DFT results

We ran DD-r2SCAN on a Si monovacancy paired with a C antisite on the Si site (V(Si)–C(Si)) in 4H-carborundum (energetically preferred configuration in each charge state) (remark: the spin is unsure; not checked against measurements) and found that its defect relaxation volume for q = 0 is -6.4 Å3, its formation energy sensitivity to equibiaxial tensile strain in the (001) plane for the defect with charge 0, ∂E_form/∂ε is 178 meV/%, its strain sensitivity of the defect formation energy under [100] uniaxial tensile stress, signed minimum over orientations (q = 0) is 53 meV/% and its dE_f/dε for uniaxial stress ∥ [100] (ε > 0 in tension, q = 0, max. over orientations) is 80 meV/%. We ran DFT (r2SCAN) on a Zn substitutional on Al paired with a C substitutional on Al (Zn(Al)–C(Al)) in alpha-aluminium oxide (energetically preferred configuration in each charge state) (remark: not checked against measurements) and found that its relaxation volume in charge state -1 with the Fermi level at the valence band maximum is 4.9 Å3 and its ΔV_rel (q = -1, E_F = E_C) is -3.1 Å3.